formula; space group; system; theory; remark; result
titanium disilicide; Fddd; sulfur interstitial, competing low-energy geometry, S_Si plus the kicked-out Si in an off-lattice position, S coordination: 5 Ti + 6 Si, d(S–nearest ideal Si site) = 0.04 Å; PBEsol on rescaled r²SCAN geometries; "not checked against measurements; the lowest interstitial has a host atom off its site, which may take a high barrier to reach"; "relative energy (above r2SCAN's most stable site, which has S next to 5 Ti and 4 Si, host Si displaced off the lattice sites; without zero-point energy) 0.05 eV"
iron; Im-3m; chlorine interstitial, FM, other low-energy site, Cl–Fe CN = 5, distance to nearest ideal Fe site = 1.47 Å; PBEsol on rescaled RPBE geometries; "not checked against measurements; the small cell strains the interstitial, raising its energy"; "relative energy (above RPBE's most stable site, which has Cl next to 6 Fe; without zero-point energy) -0.11 eV"
MoN; Pnma; interstitial B, another low site, B takes a site of N and pushes that atom out, B next to 6 Mo, host N displaced off the lattice sites, 0.07 Å from the nearest ideal N site; r²SCAN+rVV10 on rescaled r²SCAN geometries; not checked against measurements; "relative energy (above r2SCAN's most stable site, which has B next to 1 N, host N displaced off the lattice sites; without zero-point energy) 0.09 eV"
TiAlN2; I41/amd; interstitial I, another low site, I takes a site of N and pushes that atom out, I next to 3 Al and 3 Ti and 11 N, host N displaced off the lattice sites, 0.10 Å from the nearest ideal N site; PBEsol on rescaled r²SCAN geometries; "not checked against measurements; the small cell strains the interstitial, raising its energy"; "relative energy (above r2SCAN's most stable site, which has I next to 3 Al and 3 Ti and 11 N, host N displaced off the lattice sites; without zero-point energy) 0.10 eV"